With r2SCAN ΔSCF on r2SCAN+rVV10 geometries, we obtain for a C atom (in C3H9Si; bonded to 3 H and Si; one of 3 alike) of the adsorbed product of the step O-H* + SiMe3(NMe2) → O-SiMe3* + HNMe2 on OH/NH-terminated β-Si3N4(0001) with 6.0 OH nm⁻² and 6.0 NH nm⁻² (adsorbate coverage of 0.67 per nm²) (remark: not checked against measurements; the surface is metastable, as it has a lower form; the product may have lower forms) a ΔEB(C 1s) relative to C bound to one Si and 3 H in gaseous (CH3)3SiN(CH3)2 of -0.05 eV, a C 1s XPS binding energy shift due to initial-state effects, relative to C attached to 3 H and Si in N-(trimethylsilyl)dimethylamine (TMSDMA) vapor of 0.78 eV and a relaxation contribution to the C 1s XPS chemical shift (referenced to C with 3 H and one Si as bonded neighbors in TMSDMA vapor) of -0.83 eV.
With PBEsol ΔSCF on r2SCAN+rVV10 geometries, we obtain for a C atom (in CH3; bonded to 3 H, and to 2 Ru of the surface) of reacted SiHMe3 (split into C2H6Si (on Ru), H (on Ru) and CH3 (on Ru)) on clean RuAl(110) (adsorbate coverage of 1.00 per nm²) (remark: not checked against measurements; other products may be lower) a core-level C 1s binding-energy shift (relative to C bonded to 3 H and Si in gaseous SiHMe3, after adding the adsorbate-free surface's work function) of -1.29 eV.
Calculations on a C atom (in C6H6, which has no bond to the surface; bonded to H and 2 C; one of 6 alike) of reacted Mo(C6H6)2 (split into C6H6Mo (on Mo and O) and C6H6 (with no bond to the surface)) on O(2×1)/Mo(110) with threefold-hollow adsorption at θ_O = 0.5 (adsorbate coverage of 0.89 per nm²) with r2SCAN ΔSCF on r2SCAN+rVV10 geometries (remark: not checked against measurements; other products may be lower; a charge-transfer final state, so the main line may lie higher) yield a core-level C 1s binding-energy shift (relative to C bonded to H, 2 C and Mo in gaseous Mo(C6H6)2, after adding the adsorbate-free surface's work function) of -0.40 eV and a final-state (screening) part of the C 1s shift (relative to C bonded to H, 2 C and Mo in gaseous Mo(C6H6)2, after adding the adsorbate-free surface's work function) of -1.35 eV.
With PBEsol ΔSCF on r2SCAN+rVV10 geometries, we obtain for a C atom (bonded to 2 H and 2 C) of intact adsorbed Si(nPr)Cl3 on (0001) face of ruthenium with 25% of its hcp hollows filled by oxygen in a 2×2 superstructure (adsorbate coverage of 0.99 per nm²) (remark: not checked against measurements; at best metastable, as a reacted form is lower) a core-level C 1s binding-energy shift (relative to C bonded to 2 H and 2 C in gaseous Si(nPr)Cl3, after adding the adsorbate-free surface's work function) of -0.89 eV.